Simulation summary

| crystal | symmetry | theory | splitting of the top two valence bands [eV] |
|---|---|---|---|
| Sr4BiPI2 | P2/m | r2SCAN+rVV10 | 0.32 |
| TlRbSiS3 | C2/m, monoclinic | r2SCAN+rVV10 | 0.20 |
| InTlF6 | P-31c, trigonal | r2SCAN meta-GGA | 0.00 |
| BaK2Sb2O7 | I4/mmm, tetragonal | r2SCAN meta-GGA | 0.00 |
| InSb3Te6 | P2_1/m, monoclinic | r2SCAN+rVV10 | 0.06 |
| ThCaSi2O7 | C2, monoclinic | r2SCAN meta-GGA | 0.04 |
| RbPaI6 | C2/m | r2SCAN+rVV10 | 0.44 |
| CdCsAsS3 | P2_1/c, monoclinic | r2SCAN+rVV10 | 0.00 |
| NH4Li(NH3)4PNH2S3·NH3 | P-1, triclinic | r2SCAN+rVV10 | 0.00 |
| ZnNaKP2O7 | P2_1/c, monoclinic | r2SCAN meta-GGA | 0.00 |
| Bi4MgO8 | P-1 | r2SCAN meta-GGA | 0.27 |
| TlNa2CsCl6 | R3, rhombohedral | r2SCAN+rVV10 | 0.00 |
| C4S3Cl4 | P-1, triclinic | r2SCAN+rVV10 | 0.02 |
| anglesite (lead sulfate) | Pnma, orthorhombic | r2SCAN meta-GGA | 0.01 |
| ZnScInS4 | Imma | r2SCAN meta-GGA | 0.05 |
| BiSbTeO6 | P-31c, trigonal | r2SCAN meta-GGA | 0.73 |
| SnSiO3 | P2/c, monoclinic | r2SCAN meta-GGA | 0.00 |
| Mg2SiS4 | I-42m, tetragonal | r2SCAN meta-GGA | 0.25 |
| Rb3KCu2P2 | Pm | r2SCAN+rVV10 | 0.36 |
| Al2AsO7H3 | C2/m, monoclinic | r2SCAN meta-GGA | 0.01 |
| C6H12Ga4O18P6 | P-1, triclinic | r2SCAN+rVV10 | 0.01 |
| HgBiLiF6 | P-31c, trigonal | r2SCAN meta-GGA | 0.38 |
| H14SiC4N2F6 | P-1, triclinic | r2SCAN+rVV10 | 0.01 |
| PtAg2F6 | R-3, rhombohedral | r2SCAN+rVV10 | 0.00 |
| Zr2LiN3 | Immm, orthorhombic | r2SCAN meta-GGA | 0.05 |
| Mg2InVO6 | R3 | r2SCAN meta-GGA | 0.00 |
| potassium tetrachlorozincate | Pna2_1, orthorhombic | r2SCAN+rVV10 | 0.00 |
| Al2CaGe2O8 | P-3, trigonal | r2SCAN meta-GGA | 0.02 |
| Ga2HgTe2S2 | C2, monoclinic | r2SCAN+rVV10 | 0.22 |
| K3TaSe2S2 | Fmm2 | r2SCAN+rVV10 | 0.04 |
| Bi2Ba3 | P-3m1, trigonal | r2SCAN+rVV10 | 0.94 |
| Bi10O24Se3 | C2, monoclinic | r2SCAN meta-GGA | 0.01 |